DFT results

crystal; space group; case; functional; calculated bandgap energy [eV]; experimental value
Cu₂SrAsSb; No. 129; (100)-oriented surface, 6.6 Å film; DFT-PBEsol; 0.00; -
cubic perovskite RuBaO₃; -; -; hybrid DFT (HSE06); 0.00; -
SnInAu₈Pd₂; No. 2; -; SCAN+rVV10; 0.00; -
ordered In₀.₂Ga₀.₂Al₀.₆P; No. 44; -; sX-LDA; 1.83; -
SrNa₂O₂; No. 164; (11-20)-oriented surface, 9.4 Å film; DFT-PBEsol; 1.84; -
HfIrCoAl; F-43m; (110) surface, 8.7 Å film; hybrid DFT (HSE06); 0.00; -
Sc₃SeS₂; No. 71; (100)-oriented surface, 3.7 Å film; r2SCAN+SOC; 0.00; -
Zn₄Pt₅Sc; No. 123; (110)-oriented surface, 6.1 Å film; hybrid DFT (HSE06); 0.00; -
LaNiO6I; P312; -; HSE12s; 4.73; -
tetragonal GeS2; I-42d; -; r2SCAN-L; 2.72; GeS2 (amorphous): optical gap = 3.15 eV
Sn₂Ni₄Ca; No. 140; (101)-oriented surface, 10.9 Å film; HSEsol; 0.00; -
MnMg₂IBr₅; No. 8; -; DD-RSH-CAM; 5.89; -
Cr₇V; No. 139; (100)-oriented surface, 4.0 Å film; hybrid DFT (HSE06); 0.00; -
Cu₂Ru₃TaTi₄; No. 160; (11-20)-oriented surface, 4.3 Å film; hybrid DFT (HSE06); 0.00; -
rock-salt ZrN; No. 225; (110)-oriented surface, 9.7 Å film; DFT (r2SCAN); 0.00; bulk ZrN (NaCl type, Fm-3m): band gap = 0 eV (a metal, no gap)
ordered In₀.₄Al₀.₆P₀.₆As₀.₄; No. 8; -; SOGGA; 1.21; -
ordered Pd₂Al₀.₅Ga₀.₅S₃; No. 1; -; DFT (r2SCAN); 0.00; -
RuCoCu2Al6; P3m1; (11-20) surface, 6.1 Å film; hybrid DFT (HSE06); 0.00; -
CuY₃O₆; No. 2; (110)-oriented surface, 11.5 Å film; HISS; 2.92; -
Pd₃RuSc₄; No. 123; -; HISS; 0.00; -
ZnAu₃; No. 187; (11-20)-oriented surface, 4.4 Å film; HSEsol; 0.00; -
PdCo₄; No. 166; (11-20)-oriented surface, 7.6 Å film; hybrid DFT (HSE06); 0.00; -
GaNi₃Pt₄; No. 139; -; HSE12s; 0.00; -
BiMoTi₄; No. 12; (010)-oriented surface, 3.4 Å film; hybrid DFT (HSE06); 0.00; -
ordered Mg₀.₂Hg₀.₈S₀.₈Te₀.₂; No. 119; -; PBE0; 0.90; -
Sn₄Cu; No. 68; -; hybrid DFT (HSE06); 0.00; -
Sc₄GeO₈; No. 12; (100)-oriented surface, 5.0 Å film; HSEsol; 4.25; -
SnOsNbLi; No. 216; (110)-oriented surface, 13.4 Å film; r2SCAN+D3(BJ)-ATM+SOC; 0.00; -
ordered Mg₀.₂₅Cd₀.₇₅S₀.₂₅Se₀.₇₅; No. 1; -; hybrid DFT (HSE06); 2.04; -
Sn₃TiS₃Se₅; No. 6; free-standing 2D crystal, 1 layer; HSEsol+SOC; 0.68; -
SrSiAs2; I-42d; (110) surface, 7.5 Å film; N12-SX; 1.91; -
TaP₂; No. 2; -; M06-SX; 0.00; -